W3CrB4 in Imm2 by SevenNet-0 (machine-learned potential) -> bulk modulus 248 GPa
Ti2PtSiGe in Pmc21 by r²SCAN -> bulk modulus 169 GPa
HgCd₄TeSSe₃ in Pm, No. 6 by Stillinger-Weber (force field) -> bulk modulus 52 GPa
Co6AlAgCu6 in Pm by MACE-MPA-0 (machine-learned potential) -> bulk modulus 145 GPa
Ru2NiCu5 in P3m1 by r²SCAN -> bulk modulus 201 GPa
Mo₂WTa₃ in Cmmm, No. 65 by GGA-PBEsol -> bulk modulus 249 GPa
FeCsI₃ in C2/m, No. 12 by r²SCAN -> bulk modulus 9 GPa
FeRuCo6Ni6 in Amm2 by SevenNet-0 (machine-learned potential) -> bulk modulus 205 GPa
Cu₆Sc₅Mg in Immm, No. 71 by PET-OMat-S (machine-learned potential) -> bulk modulus 82 GPa
Ga₂TlCs₃O₆ in C2/m, No. 12 by r²SCAN -> bulk modulus 100 GPa
FeSN in Pmn21 by r²SCAN -> bulk modulus 197 GPa
V₂RuBaO₈ in P3̄m1, No. 164 by MACE-MPA-0 (machine-learned potential) -> bulk modulus 65 GPa
Zr4CoNi3Bi4 in P-43m by r²SCAN -> bulk modulus 118 GPa
Sn₂Pd in Fm3̄m, No. 225 by r²SCAN -> bulk modulus 87 GPa
InAlGa₂Se₆ in Cm, No. 8 by SevenNet-0+D3(BJ) (machine-learned potential) -> bulk modulus 35 GPa
ZnPd₂Fe in P4/mmm, No. 123 by GGA-PBEsol -> bulk modulus 181 GPa
Zr₆Se₃S in Amm2, No. 38 by PET-MAD-S 1.6 (machine-learned potential) -> bulk modulus 80 GPa
AlLiK₂H₆ in Fm3̄m, No. 225 by AM05 -> bulk modulus 30 GPa
Ni₃IrSc₂ in R3̄m, No. 166 by PET-OMat-S (machine-learned potential) -> bulk modulus 156 GPa
Ti₂ZrHfAs₂ in Cmcm, No. 63 by PET-MAD-S 1.6 (machine-learned potential) -> bulk modulus 124 GPa
Ga₆CoBa in P4/mmm, No. 123 by HSE -> bulk modulus 71 GPa
Sc₄SbAs₃O₁₂ in R3m, No. 160 by MACE-MPA-0+D3(BJ) (machine-learned potential) -> bulk modulus 85 GPa
InAl₅Co₈Mn₂ in P2/m, No. 10 by SevenNet-0 (machine-learned potential) -> bulk modulus 164 GPa
SrLi₄As₂ in R3̄m, No. 166 by GGA-PBEsol -> bulk modulus 39 GPa